{"formula": "CuNiLa2Ge2", "sg": "No. 187", "case": "(11-20) face, 6.2 Å film", "xc": "SevenNet-l3i5 (machine-learned potential)", "surface energy [J/m²]": 1.11}
{"formula": "Cu2MgF8", "sg": "No. 97", "xc": "r2SCANh", "calculated widest gap near the Fermi level [eV]": 2.857, "calculated gap between filled and empty levels [eV]": 2.857}
{"formula": "Mg2Ge2P3Sb", "sg": "No. 5", "xc": "GGA-PBEsol", "energy of formation [eV per atom]": -0.21}
{"formula": "Nb5Ge3", "sg": "P63/mcm", "case": "neutral Nb vacancy (8-fold site), 32-atom cell", "xc": "GGA-PBEsol", "density of states within about 0.4 eV of the Fermi level [states/eV per atom]": 0.697}
{"formula": "Ni2PtCo3", "sg": "No. 156", "case": "(11-20) face, 5.1 Å film", "xc": "HSEsol", "calculated band gap [eV]": 0.00}
{"formula": "VZr2Ge6", "sg": "No. 21", "xc": "GGA-PBEsol", "volume [Å³ per atom]": 16.5}
{"formula": "Zr5CN4", "sg": "No. 71", "case": "neutral V_Zr (site 1 of 3), 30-atom cell, from the pure elements", "xc": "HSE06", "remark": "doubtful: it includes the strain energy of another functional's geometry", "defect formation energy [eV]": 3.17}
{"formula": "PdAu3Cu2In3", "sg": "P-62m", "case": "neutral Cu interstitial, 27-atom cell", "xc": "r2SCAN+SOC", "density of states within about 0.4 eV of the Fermi level [states/eV per atom]": 0.308}
{"formula": "Pd2AgScIn2", "sg": "No. 107", "xc": "vdW-DF-cx", "remark": "doubtful: it includes the strain energy of another functional's geometry", "energy of mixing from In2ScPd3 and In2ScAg3 in the P4/mmm structure [meV/atom]": -9.554}
{"formula": "L12 Pd3Sn", "sg": "Pm-3m", "case": "Mg substituting for Sn, 1 in 8", "xc": "LDA", "largest spin moment on one atom [μB]": 0.000}
{"formula": "Zr4NiCu", "sg": "P4/mcc", "case": "neutral Cu-on-Zr antisite, 24-atom cell, from the pure elements", "xc": "r2SCAN+SOC", "remark": "doubtful: it includes the strain energy of another functional's geometry", "defect formation energy [eV]": 0.73}
{"formula": "HfTi2Si2", "sg": "P4/mbm", "xc": "LDA", "remark": "doubtful: it includes the strain energy of another functional's geometry", "energy of formation [eV per atom]": -0.81}
{"formula": "Co2GdB2", "case": "(101) thin film, about 10 Å thick, with Ir for the outermost Co", "xc": "GGA-PBEsol", "net moment [μB per atom]": 1.41}
{"formula": "GaAlAg2Se4", "sg": "No. 7", "xc": "r²SCAN", "volume [Å³ per atom]": 24.8}
{"formula": "Ti4C2GeSn", "sg": "No. 187", "case": "In_Sn, 1 in 4", "xc": "r2SCAN+SOC", "substitution energy [eV]": -0.12}
{"formula": "MoWTa2S8", "sg": "No. 44", "case": "Br_S (site 4 of 4), 1 in 16", "xc": "HSE06+D3(BJ)", "density of states within about 0.4 eV of the Fermi level [states/eV per atom]": 0.261}
{"formula": "RuLaSi2", "sg": "No. 11", "xc": "rev-vdW-DF2", "density of states within about 0.2 eV of the Fermi level [states/eV per atom]": 0.410}
{"formula": "CuSn2GaO4", "sg": "C2/m", "case": "(100) surface, 16.9 Å film", "xc": "GGA-PBEsol", "surface energy [J/m²]": 0.32}
{"formula": "AlPtCaBa", "sg": "No. 160", "xc": "HSE06", "density of states within about 0.4 eV of the Fermi level [states/eV per atom]": 0.752}
{"formula": "AlNb2C MAX phase", "sg": "No. 194", "xc": "r2SCAN+SOC", "density of states within about 0.4 eV of the Fermi level [states/eV per atom]": 0.339}
{"formula": "Bi2Te2Se", "sg": "No. 11", "case": "(010) face, 4.3 Å film", "xc": "HSE06", "electron affinity [eV]": 4.58}
{"formula": "TaRhO4", "sg": "No. 13", "case": "(001) face, 5.1 Å film", "xc": "BEEF-vdW", "remark": "doubtful: it includes the strain energy of another functional's geometry", "surface energy [J/m²]": 1.40}
{"formula": "PdAuIn", "sg": "R-3m", "xc": "SevenNet-0 (machine-learned potential)", "remark": "doubtful: the cell is unstable against strain in DFT", "elastic constant C44 [GPa]": 7.10, "Poisson's ratio (Hill average)": 0.456, "longitudinal speed of sound in a polycrystal [km/s]": 2.819, "transverse speed of sound in a polycrystal [km/s]": 0.805, "elastic Debye temperature [K]": 100.1}
{"formula": "A15 trichromium silicide", "case": "Mg_Si, 1 in 8", "xc": "rVV10", "density of states within about 0.4 eV of the Fermi level [states/eV per atom]": 0.693}